We ran LDA on V_Te (q = 0) (5-fold site) in Sc2Te3 (No. 2) (30-atom supercell) (remark: doubtful: the moment doesn't fit the electron count, so bands are partly filled on this k-mesh) and found that its cell spin magnetic moment is 0.829 Bohr magnetons and its maximum local spin moment is 0.203 Bohr magnetons. When V_N (q = 0) (next to 3 Sc and 1 Sn) in MgSc6SnN8 (No. 111) (supercell size: 32 atoms, reference: pure elements) is calculated with HSE06, the formation energy is 2.89 eV. We ran HISS on the (010) face of NbPtSi (No. 62) (thickness t = 5.7 Å) (remark: doubtful: it includes the strain energy of another functional's geometry) and found that its surface energy γ is 2.68 J m⁻². We ran PET-OMat-S (machine-learned potential) on CaPd2NiGa4 (No. 166) and found that its elastic constant C44 is 21.26 GPa, its isotropic Poisson ratio (VRH) is 0.376, its aggregate compressional wave velocity V_P is 3.826 km/s, its polycrystalline transverse sound velocity is 1.708 km/s and its Debye temperature derived from elastic moduli is 221.1 K.